DFT results

According to r²SCAN, W5Mo11 (Pm) has a mean atomic volume of 16 Å³/atom.
According to r²SCAN, Ca13Ga14 (C2/m, monoclinic) has a mean atomic volume of 24 Å³/atom.